Calculated properties

| crystal | system | functional | remark | energy of the transition state relative to the gas-phase reactant [eV] |
|---|---|---|---|---|
| O2(ads) → 2 O(ads) on Ir(111) covered with 2.9 PF3 nm⁻² | surface cell area 1.03 nm² | rev-vdW-DF2 | this method missed its lab check on clean surfaces' barriers; any barrier to entering the layer is left out | -1.41 |
| the reaction NH3* → NH2* + H* on Mo(110) precovered with 3.6 Br per nm² | 1.12 nm² cell | optB88-vdW//rev-vdW-DF2 | the same calculation in rev-vdW-DF2 missed its lab check on clean surfaces' barriers; any barrier to entering the layer is left out | -0.33 |